First-principles data

| formula | space group | system | functional | remark | result |
|---|---|---|---|---|---|
| Cu2CdSnTe2S2 | Fmm2 | Sb on Sn's site | r²SCAN+rVV10 with HSE06 band edges | - | unpaired-spin count for q = +1 0.00; unpaired-spin count for q = 0 1; unpaired-spin count for q = -1 0.00 |
| MgP4 | P21/c | Ge on P's site, site 4e at 0.4 0.61 0.1 | r²SCAN with HSE06 band edges | - | unpaired-spin count for q = 0 1; unpaired-spin count for q = -1 0.00 |
| chalcopyrite BeGeN2 | - | antisite beryllium on the germanium sublattice (Be(Ge)) | r²SCAN with HSE06 band edges | - | unpaired-spin count for q = -1 1; unpaired-spin count for q = -2 0.00 |
| MgTi2O2(PO4)2 | P2_1/c, #14 | hydrogen at an interstitial site (H(i)) | r²SCAN with HSE06 band edges | further charges may be stable | unpaired-spin count for q = +1 0.00; unpaired-spin count for q = 0 1 |
| La2W2O9 | P-1 | interstitial H | r²SCAN with HSE06 band edges | - | unpaired-spin count for q = +1 0.00; unpaired-spin count for q = 0 1; unpaired-spin count for q = -1 0.00 |
| Si2SeS3 | Cm, #8 | nickel substitutional on silicon (Ni(Si)) | r²SCAN+rVV10 with HSE06 band edges | - | unpaired-spin count for q = -2 2 |
| RbPaS3 | Pm-3m, #221 | phosphorus substitutional on sulfur (P(S)) | r²SCAN+rVV10 with HSE06 band edges | - | unpaired-spin count for q = +3 0.00; unpaired-spin count for q = +2 1; unpaired-spin count for q = +1 0.00; unpaired-spin count for q = 0 1; unpaired-spin count for q = -1 0.00 |
| La4SiO8 | Pnma, #62 | fluorine substitutional on oxygen (F(O)), crystallographic site 8d, x/a = 0.0, y/b = 0.51, z/c = 0.26 | r²SCAN with HSE06 band edges | - | unpaired-spin count for q = +1 0.00; unpaired-spin count for q = 0 1; unpaired-spin count for q = -1 0.00 |
| anorpiment (arsenic trisulfide) | - | fluorine substitutional on sulfur (F(S)), 2i site at (0.31, 0.78, 0.62) | r²SCAN+rVV10 with HSE06 band edges | - | unpaired-spin count for q = +1 0.00; unpaired-spin count for q = 0 1; unpaired-spin count for q = -1 0.00 |
| MgCdTe2 | Cm, #8 | antisite tellurium on the cadmium sublattice (Te(Cd)), 2a site at (0.75, 0, 0.25) | r²SCAN+rVV10 with HSE06 band edges | - | unpaired-spin count for q = +2 0.00; unpaired-spin count for q = +1 1; unpaired-spin count for q = 0 0.00; unpaired-spin count for q = -1 1; unpaired-spin count for q = -2 0.00 |
| CaAlTaO5 | C2/c | Ti on Ta's site | r²SCAN with HSE06 band edges | further charges may be stable | unpaired-spin count for q = +2 1; unpaired-spin count for q = +1 0.00; unpaired-spin count for q = -1 0.00; unpaired-spin count for q = -2 1 |
| Ga2Al2As2O9 | Pbam | Mg on Al's site | r²SCAN with HSE06 band edges | further charges may be stable | unpaired-spin count for q = 0 1; unpaired-spin count for q = -1 0.00 |
| MgZnTe2 | P-4m2, #115 | antisite zinc on the tellurium sublattice (Zn(Te)) | r²SCAN+rVV10 with HSE06 band edges | - | unpaired-spin count for q = +2 0.00; unpaired-spin count for q = +1 1; unpaired-spin count for q = 0 0.00; unpaired-spin count for q = -1 1; unpaired-spin count for q = -2 0.00 |
| monoclinic calcium gallate | - | calcium vacancy (V(Ca)), Wyckoff position 4e at (-0.0, 0.21, 0.13) | r²SCAN with HSE06 band edges | - | unpaired-spin count for q = +2 2; unpaired-spin count for q = -1 1; unpaired-spin count for q = -2 0.00 |
| AgCd2InS4 | I-42m, #121 | cadmium vacancy (V(Cd)) | r²SCAN+rVV10 with HSE06 band edges | further charges may be stable | unpaired-spin count for q = +2 0.00; unpaired-spin count for q = -1 1; unpaired-spin count for q = -2 0.00 |
| ilmenite-type magnesium metastannate | - | tin vacancy (V(Sn)) | r²SCAN with HSE06 band edges | - | unpaired-spin count for q = -3 1; unpaired-spin count for q = -4 0.00 |
| In3AsSe6 | P-1, #2 | tin substitutional on indium (Sn(In)), 2i site at (0.04, 0.17, 0.12) | r²SCAN+rVV10 with HSE06 band edges | - | unpaired-spin count for q = +1 0.00; unpaired-spin count for q = 0 1; unpaired-spin count for q = -1 0.00 |
| BaSb2O6 (barium antimonate) | P-31m, #162 | interstitial oxygen (O(i)) | r²SCAN with HSE06 band edges | - | unpaired-spin count for q = +3 1; unpaired-spin count for q = +2 0.00; unpaired-spin count for q = +1 1; unpaired-spin count for q = 0 0.00; unpaired-spin count for q = -2 0.00 |
| AgCuAl2Te4 | I-4, #82 | tellurium vacancy (V(Te)) | r²SCAN+rVV10 with HSE06 band edges | - | unpaired-spin count for q = +2 0.00; unpaired-spin count for q = 0 0.00; unpaired-spin count for q = -1 1; unpaired-spin count for q = -2 0.00 |
| CdBeTe2 | I-42d | Co on Cd's site | r²SCAN+rVV10 with HSE06 band edges | - | unpaired-spin count for q = 0 3; unpaired-spin count for q = -1 2 |
| Y2WO6 (yttrium oxytungstate) | P2_12_12_1, #19 | magnesium substitutional on yttrium (Mg(Y)), 4a site at (0.02, 0.1, 0.47) | r²SCAN with HSE06 band edges | - | unpaired-spin count for q = +1 0.00; unpaired-spin count for q = 0 1; unpaired-spin count for q = -1 0.00 |
| sanmartinite (zinc tungstate) | - | interstitial oxygen (O(i)) | r²SCAN with HSE06 band edges | further charges may be stable | unpaired-spin count for q = +1 1; unpaired-spin count for q = 0 0.00; unpaired-spin count for q = -2 0.00 |
| β-iron disilicide | - | hydrogen at an interstitial site (H(i)) | r²SCAN with HSE06 band edges | - | unpaired-spin count for q = +1 0.00; unpaired-spin count for q = 0 1 |
| Sr2RhSbO6 | P2_1/c, #14 | antisite rhodium on the antimony sublattice (Rh(Sb)) | r²SCAN with HSE06 band edges | further charges may be stable | unpaired-spin count for q = 0 2; unpaired-spin count for q = -1 1; unpaired-spin count for q = -2 0.00 |
| SrCaNF | R3m, #160 | antisite nitrogen on the fluorine sublattice (N(F)) | r²SCAN with HSE06 band edges | further charges may be stable | unpaired-spin count for q = -1 1; unpaired-spin count for q = -2 0.00 |
| cassiterite (tin dioxide) | - | lanthanum substitutional on tin (La(Sn)) | r²SCAN with HSE06 band edges | further charges may be stable | unpaired-spin count for q = 0 1; unpaired-spin count for q = -1 0.00 |
| M-type lutetium tantalate | - | interstitial lutetium (Lu(i)) | r²SCAN with HSE06 band edges | - | unpaired-spin count for q = +3 0.00; unpaired-spin count for q = +2 1; unpaired-spin count for q = +1 0.00; unpaired-spin count for q = 0 1; unpaired-spin count for q = -1 0.00; unpaired-spin count for q = -2 1 |
| Cd2ZnSe3 | Imm2, #44 | iron substitutional on zinc (Fe(Zn)) | r²SCAN+rVV10 with HSE06 band edges | - | unpaired-spin count for q = +1 5; unpaired-spin count for q = 0 4 |
| CuAu-ordered Ga2AsP | P-4m2, #115 | gallium vacancy (V(Ga)) | r²SCAN with HSE06 band edges | - | unpaired-spin count for q = +1 0.00; unpaired-spin count for q = -1 0.00; unpaired-spin count for q = -2 1; unpaired-spin count for q = -3 0.00 |
| Ba2NdSbO6 | R-3, #148 | lanthanum substitutional on barium (La(Ba)) | r²SCAN with HSE06 band edges | - | unpaired-spin count for q = +1 0.00; unpaired-spin count for q = 0 1; unpaired-spin count for q = -1 0.00 |
| BaAg2MgV2O8 | P-3, #147 | fluorine substitutional on oxygen (F(O)), Wyckoff position 2d (1/3, 2/3, 0.98) | r²SCAN with HSE06 band edges | further charges may be stable | unpaired-spin count for q = +1 0.00; unpaired-spin count for q = 0 1 |
| LuY3O6 | C2, #5 | magnesium substitutional on lutetium (Mg(Lu)), Wyck. 4c, x/a = 0.25, y/b = 0.28, z/c = 0.22 | r²SCAN with HSE06 band edges | - | unpaired-spin count for q = +1 0.00; unpaired-spin count for q = 0 1; unpaired-spin count for q = -1 0.00 |